Calculated properties

Formula, Space group, System, Functional, Remark, Result
rutile TiO2, "P42/mnm, No. 136", "rhodium incorporated on the titanium sublattice, charge +1, spin 1, about Cs symmetry, nucleus: Ti with 6 O at 1.92 to 2.04 Å, 2.99 Å from the atom with the most spin, mean of 2 alike", HSE06, hardly checked against measurements for such a metal, A_iso(⁴⁷Ti) 0.52 MHz; ⁴⁷Ti anisotropic hyperfine coupling b (A∥ = a + 2b) -0.15 MHz
B1 MgO, -, "titanium-vacancy pair (Ti_Mg–Vac_O), charge -1, spin 3/2, about C4v symmetry, nucleus: Ti with 5 O at 2.23 to 2.36 Å, part of the defect and with the most spin", PBEsol on HSE06 geometries, "transition-metal guests' couplings missed their lab check; not a gapped ground state in this method; much of the isotropic part may be the PAW potential's error; the orbital term is left out, and may be large", A_iso(⁴⁷Ti) 15.0 MHz
tetragonal SrTiO3, -, "ruthenium incorporated on the titanium sublattice, charge +1, spin 3/2, about C1 symmetry, nucleus: Ti with 6 O at 1.87 to 2.04 Å, 3.93 Å from the atom with the most spin, mean of 3 alike", PBEsol on HSE06 geometries, hardly checked against measurements for such a metal; some of the distortion may be the host's own, A_iso(⁴⁷Ti) 0.57 MHz; ⁴⁷Ti anisotropic hyperfine coupling b (A∥ = a + 2b) -0.05 MHz
orthorhombic HfO2, "Pca21, No. 29", "titanium-yttrium pair (Ti_Hf–Y_Hf), charge 0, spin 1/2, about C1 symmetry, nucleus: Ti with 7 O at 1.88 to 2.29 Å, part of the defect, 2.15 Å from the atom with the most spin", r2SCAN on HSE06 geometries, "transition-metal guests' couplings missed their lab check; a lower, rearranged state exists; much of the isotropic part may be the PAW potential's error; the electron may be partly the host's own; the orbital term is left out, and may be large; in a test radical the isotropic part was over 25% off the all-electron value", A_iso(⁴⁷Ti) 5.54 MHz
HfZrO4, "Pc, No. 7", "scandium-titanium pair (Sc_Hf–Ti_Hf), polar orthorhombic phase, Hf and Zr in alternate (001) planes, charge 0, spin 1/2, about C1 symmetry, nucleus: Ti with 7 O at 1.86 to 2.34 Å, part of the defect, 2.16 Å from the atom with the most spin", r2SCAN on HSE06 geometries, "transition-metal guests' couplings missed their lab check; a lower, rearranged state exists; much of the isotropic part may be the PAW potential's error; the orbital term is left out, and may be large; in a test radical the isotropic part was over 25% off the all-electron value", A_iso(⁴⁷Ti) 4.62 MHz
baddeleyite (ZrO2), -, "titanium-yttrium pair (Ti_Zr–Y_Zr), charge 0, spin 1/2, about C1 symmetry, nucleus: Ti with 6 O at 1.85 to 2.14 Å, part of the defect, 2.85 Å from the atom with the most spin", HSE06, "transition-metal guests' couplings missed their lab check; a lower, rearranged state exists", A_iso(⁴⁷Ti) 1.09 MHz; ⁴⁷Ti anisotropic hyperfine coupling b (A∥ = a + 2b) 0.07 MHz